DFT results

Cs2NaMoCl6 double perovskite / r²SCAN+U+rVV10 / E_form: -1.95 eV atom⁻¹
intermetallic CuAg in No. 123 / DFT (r2SCAN) / E_form: 0.12 eV atom⁻¹
arsenopyrite-type RuSbTe in No. 14 / DFT (r2SCAN) / E_form: -0.38 eV atom⁻¹
Ba16Hf3ZrTi12O48 in No. 107 / HSEsol / E_form: -3.39 eV atom⁻¹
TlHf5N4 in R-3m / DFT (r2SCAN) / E_form: -1.51 eV atom⁻¹
CuSn2As3 (copper tin arsenide) in No. 9 / DFT (PBEsol) / E_form: -0.03 eV atom⁻¹
intermetallic Sc8OsAg2 in No. 12 / DFT (r2SCAN) / E_form: -0.25 eV atom⁻¹
Cu7InP16 (copper indium phosphide) in No. 1 / DFT (r2SCAN) / E_form: -0.09 eV atom⁻¹
Nb24As24Te24F in No. 69, no spin / DFT (r2SCAN) / E_form: -0.51 eV atom⁻¹
GaAlS3 in Pnma / hybrid DFT (HSE06) / E_form: -1.01 eV atom⁻¹
Nb2GeN in No. 194 / DFT (r2SCAN) / E_form: -0.75 eV atom⁻¹
ThIrSi3 (thorium iridium silicide) in No. 107 / DFT (r2SCAN) / E_form: -0.86 eV atom⁻¹
CuPN2 in No. 122 / hybrid DFT (HSE06) / E_form: -0.26 eV atom⁻¹
intermetallic FePt3Be2 in No. 123 / DFT (r2SCAN) / E_form: -0.65 eV atom⁻¹
Cu2MgSiTe4 in No. 82 / r²SCAN+rVV10 / E_form: -0.30 eV atom⁻¹
Hf2Sb3Te in No. 58 / DFT (r2SCAN) / E_form: -0.49 eV atom⁻¹
Ti2CCl2 in P-3m1 / vdW-DF3-opt2 / E_form: -1.57 eV atom⁻¹
GaTi7F24 in P-1 / r²SCAN+U / E_form: -3.59 eV atom⁻¹
bcc Y in Im-3m, no spin / r²SCAN+rVV10 / E_form: 0.14 eV atom⁻¹
MgFe2O(PO4)2 in Pnma / r²SCAN+U / E_form: -2.33 eV atom⁻¹
ordered Zr0.25Ti0.75N in No. 65 / DFT (PBEsol) / E_form: -1.88 eV atom⁻¹
Na15Ba12MoAs16 in P1 / r²SCANh / E_form: -0.95 eV atom⁻¹
TaNiB2 (tantalum nickel boride) in No. 62 / DFT (r2SCAN) / E_form: -0.67 eV atom⁻¹
Dion–Jacobson layered perovskite CsBa2Nb3O10 / DFT (r2SCAN) / E_form: -3.05 eV atom⁻¹